{"formula": "2H-AlN", "case": "C–Mg complex (C_N–Mg_Al), charge -1, spin 1/2, about C3v symmetry, nucleus: Al with 3 N at 1.89 to 1.92 Å and 1 C at 1.91 Å, 1.91 Å from the atom with the most spin, mean of 3 alike", "xc": "DFT-HSE06", "remark": "the isotropic part lacks core polarization", "isotropic hyperfine parameter a for ²⁷Al [MHz]": -29.2, "²⁷Al dipolar hyperfine coupling b (A∥ = a_iso + 2b) [MHz]": 1.88}